When a surface Hf atom (bonded to 6 O, and to O of the adsorbate; 1.0 Å below the adsorbate-free surface's top heavy atom) beside the adsorbed product of the step O-H* + O-MoO2Cl* → (O)2MoO2* + HCl (earlier: MoO2Cl2 binds at O-H and loses Cl as HCl) on hydroxylated (001) surface of monoclinic HfO2 with 7.6 bridging OH groups per nm² (surface coverage 0.95 nm⁻²) is calculated with PBEsol ΔSCF on r2SCAN+rVV10 geometries (remark: its lab check passed, but had no case like this; the product may have lower forms; less sure for a transition metal in a compound), the core-level Hf 4f7/2 binding-energy shift (relative to the substrate's own line) is -0.01 eV.